formula & symmetry & case & method & remark & result \\
\hline
Al in place of one Si atom in the top plane of the Si/Ti-terminated C54-TiSi2(131) surface & - & axes a < b < c & RPBE on rescaled rev-vdW-DF2 geometries & the same calculation in rev-vdW-DF2 missed its lab check on pure metals & substitutional formation energy E$_{form}$ (Al supplied by solid aluminum, Si removed to solid silicon) 0.32 eV; energy of the impurity at this site relative to the same kind of site 4.6 Å deep (negative means more stable here) -0.07 eV \\
vacancy–substitutional complex V_S–Hf_Mo in a freestanding 2H-MoS$_{2}$ sheet & - & - & dielectric-dependent range-separated hybrid r2SCAN & - & charge state with the lowest formation energy at midgap E$_{F}$ -1 e; maximum stable charge state 1 e; most negative thermodynamically stable charge -2 e \\
InGaZnO$_{4}$ quenched into the amorphous state at 270 K ps⁻¹ & - & O atom (neighbours Ga at 1.89 Å (which has 4 O), In at 2.06 Å (5 O), In at 2.07 Å (5 O); 2.47 Å from the defect) at interstitial H (charge -1; as H on metal; nearest metals Ga at 1.8 Å, Zn at 1.8 Å, Zn at 2.0 Å, Ga at 2.7 Å and In at 3.5 Å) & HSE06 ΔSCF on r2SCAN geometries & not checked against measurements; a learned potential made the glass; usually not the lowest form at this charge; without the cell's charged background, about 0.2 eV higher per unit of positive charge & O 1s core-level shift (CLS) from the mean O binding energy in the pristine film -0.12 eV \\
a Si dangling bond (backed by two O and one Si) with P in place of the Si near the interface of SiO2 on Si0.75Ge0.25(110) strained to Si & - & 1.4 Å into the amorphous SiO2 from interface 1 & HSE06 & one site in one model; shallow levels aren't counted & thermodynamically stable charge state for all Fermi levels in the Si$_{0.75}$Ge$_{0.25}$ gap 0.00 e \\
amorphous phase of In-Ga-Zn-O with 1:2:1 cation stoichiometry & - & O atom (bonded to 1 In, 2 Ga and 1 Zn at 1.85 to 2.19 Å), quenched sample no. 2, free of defects & LAK on r2SCAN geometries & such values missed their lab check; a learned potential made the glass; the sign means little, as η is near 1 & ¹⁷O quadrupole coupling constant (C_Q) 2.87 MHz \\
pristine Ru(0001) & - & reaction SiMe3(NMe2) → C5H14NSi* + H* (by C-H scission; SiMe3(NMe2) = (dimethylamino)trimethylsilane), 1.01 nm² supercell, gas pressure 10 Pa & transition-state theory on rev-vdW-DF2//r2SCAN+rVV10 & this method missed its lab check on sticking probabilities & E$_{a}$(from adsorbed state, 250 °C) in the Arrhenius rate law 0.22 eV; log10 of the surface reaction rate constant relative to the adsorbed state, k in s⁻¹, T = 250 °C 9.9; log10 k$_{r}$ (reverse reaction, k$_{r}$ in s⁻¹) at 250 °C 3.4; log10 of the reactive sticking probability at 250 °C 0.0 \\
SiO* on Si-terminated NiSi$_{2}$(111) & - & - & detailed balance with unit sticking on rev-vdW-DF2 & this method missed its lab check on binding energies & log10(k$_{des}$/s⁻¹) at 200 °C -10.0; log10(k$_{des}$/s⁻¹) at 300 °C -5.3; log10(k$_{des}$/s⁻¹) at 400 °C -2.1 \\
YRh2Si2 & I4/mmm & (101) top surface, current along [010], single crystal with fully diffuse surfaces & r2SCAN + a Boltzmann size-effect model & not checked against measurements; its bulk resistivity comes from a calculation that missed its lab check & ρ$_{film}$ (5 nm, 295 K) 46.1 micro-ohm cm; ρ$_{film}$ (10 nm, 295 K) 36.2 micro-ohm cm; ρ$_{film}$ (20 nm, 295 K) 30.7 micro-ohm cm \\
fully strained In$_{0.5}$Ga$_{0.5}$P epilayer on GaAs(001) & - & mean line of the regular P atoms inside the In0.5Ga0.5P in a stack & PBEsol ΔSCF on HSE06 geometries & one small model of the interface; the alloy is an ordered stand-in & P 2p3/2 CEBE relative to E$_{v}$ of GaAs, calibrated using a single measured line 128.66 eV \\
amorphous In-Ga-Zn oxide (In:Ga:Zn = 3:2:1) & - & In atom (bonded to 5 O; 2.59 Å from the defect) at interstitial H (charge +1; as a hydroxyl; nearest metals In at 2.4 Å, In at 2.6 Å, Ga at 2.6 Å, Ga at 2.6 Å and Zn at 2.7 Å) & HSE06 on r2SCAN geometries & such values missed their lab check, which had only other elements; a learned potential made the glass & ¹¹⁵In quadrupole coupling C_Q (eQV_zz/h) -226 MHz \\
polar orthorhombic HfO$_{2}$ (space group 29) with cation-site Sc at 6.25% and compensating O vacancies on 1.56% of the O sublattice & - & film orientation (001), biaxial strain -2%, alloy model: one Hf$_{30}$Sc$_{2}$O$_{63}$ SQS, domain state: single, tensor axes: 1 = long axis, 3 = P direction from the fluorite reference & r2SCAN+rVV10 & not checked against measurements & elastic stiffness coefficient c11 (Voigt notation) 462 GPa; elastic stiffness coefficient c22 (Voigt notation) 417 GPa; elastic stiffness coefficient c33 (Voigt notation) 439 GPa; elastic stiffness coefficient c23 (Voigt notation) 155 GPa; elastic stiffness coefficient c13 (Voigt notation) 145 GPa; elastic stiffness coefficient c12 (Voigt notation) 205 GPa \\
HfO2 & Pca21 & interstitial H next to interstitial O, charge 0, spin 1/2, about C1 symmetry, nucleus: O with 2 O at 2.05 to 2.29 Å and 3 Hf at 2.08 to 2.22 Å, part of the defect and with the most spin & HSE06 & this charge is never the stable one; the electron may be partly the host's own & smallest-magnitude principal value of the ¹⁷O hyperfine tensor 35.2 MHz; oxygen-17 hyperfine interaction tensor eigenvalue with the middle absolute value 36.0 MHz; ¹⁷O A-tensor eigenvalue of largest magnitude -235 MHz; core correction A$_{1c}$ to the ¹⁷O Fermi-contact hyperfine coupling 77.7 MHz \\
a-Si$_{3}$N$_{4}$ with 4.3 NH$_{2}$/nm² and 4.3 NH/nm² & - & MoCl5 adsorbed on a full inhibitor layer of benzotriazole (bound by benzotriazole + NH2* → C6H4N3* + NH3; 3.4 per nm²), A = 1.16 nm² per cell & rev-vdW-DF2//r2SCAN+rVV10 & not checked against measurements; one patch of a glass that a learned potential made; the slab has a lower form & energy of molecular adsorption, with negative values meaning bound -0.65 eV \\
CuAu-I GaAlAs$_{2}$ & - & zirconium substitutional on gallium, alloy with an ordered atomic arrangement & r2SCAN with HSE06 band edges & this method missed its lab check on levels & E$_{ZPL}$ (hole capture, initial charge 0) 1.23 eV; d$_{FC}$ (hole capture, initial charge state 0) 0.11 eV; full width at half maximum of the emission band at 300 K for hole capture at charge 0 0.18 eV \\
gas-phase dissociative electron attachment e⁻ + SnCl3(NEtMe) → SnCl3 + NEtMe⁻ & - & - & r2SCAN-D4//ωB97X-D3(BJ) & not checked against measurements & thermodynamic threshold energy at 0 K 1.68 eV \\
4H-SiC & P63mc & interstitial Fe, 4H polytype, charge 0, spin 1, about C3v symmetry, nucleus: C with 4 Si at 1.88 to 1.89 Å, 4.63 Å from the atom with the most spin, mean of 3 alike & r2SCAN on HSE06 geometries & - & N↑ − N↓ in the atom's Voronoi cell 0.014 electrons \\